First-principles data

| crystal | space group | functional | ΔE_f [eV atom⁻¹] | measured |
|---|---|---|---|---|
| SnSiAs2 | R3m, rhombohedral | r2SCAN+rVV10 | 0.00 | - |
| CaO2 (calcium oxide) | Pa-3, cubic | r2SCAN+rVV10 | -2.15 | CaO2 (CaC2 type, I4/mmm): formation enthalpy = -157.5 kcal/mol, or -2.277 eV/atom (298 K) |
| intermetallic MgCd3 | Pm-3m, cubic | r²SCAN | -0.05 | MgCd3 (P63/mmc): formation enthalpy = -20.8 kJ/mol, or -0.0538 eV/atom (298 K) |
| Cu2AuTaTe4 | Pma2 | r2SCAN+rVV10 | -0.27 | - |
| MgMoB4 | P6/mmm | r²SCAN | -0.32 | - |
| Os2NBr8 | C2/m, monoclinic | rev-vdW-DF2 | -0.13 | - |
| MgPt3O6 (magnesium platinum oxide) | R3, rhombohedral | HSE | -0.73 | - |
| NaLu6Bi2MgTe6 | P3m1, trigonal | r²SCAN | -1.21 | - |
| intermetallic LiRhIn2 | Fm-3m, cubic | r²SCAN | -0.50 | - |
| CaZrSe2 | R-3m | r²SCAN | -1.72 | - |
| Zn2SnP2Te | I-4m2, tetragonal | r2SCAN+rVV10 | -0.34 | - |
| behierite (TaBO4) | - | r2SCANh | -2.95 | - |
| In3Al5O12 | Ia-3d | r²SCAN | -2.73 | - |
| Sn2P2S6 | Cmc21, orthorhombic | HSEsol | -0.34 | - |
| PbSn3Se4 | P21/m | r2SCAN+rVV10 | -0.51 | - |
| FeF4 | I41/a | HSE | -2.07 | - |
| GeSi2P4 | I-42m, tetragonal | r²SCAN | -0.09 | - |
| intermetallic FeNi5 | Cmmm, orthorhombic | r²SCAN | -0.09 | - |
| Na2LiC16Te | R-3m, rhombohedral | r²SCAN | -0.15 | - |
| intermetallic CaPd2In | Fm-3m, cubic | GGA-PBEsol | -0.65 | - |
| Sc4TiN4 (scandium titanium nitride) | I4/m, tetragonal | r²SCAN | -1.88 | - |
| Sn2TeS3Cl2 | P1, triclinic | r2SCAN+rVV10 | -0.63 | - |
| ScTaC2 (scandium tantalum carbide) | R-3m, rhombohedral | r²SCAN | -0.83 | - |
| Ti3Ru3AsP2 | Cm, monoclinic | r2SCAN+rVV10 | -1.03 | - |